Calculated properties

| crystal | symmetry | functional | smallest cell that fits ZnO(0001) within 2% [Å²] | strain at the best simple match to ZnO(0001) [%] |
|---|---|---|---|---|
| Ti2CuGa | P4/mmm | r2SCAN | 109 | 2.2 |